First-principles data

When the point defect Sn_Bi (site 2 of 2) in Bi₄CuTe₇ in P3̄m1, #164 (1 in 12) is calculated with HSE06+D3(BJ), the substitution energy is 0.10 eV.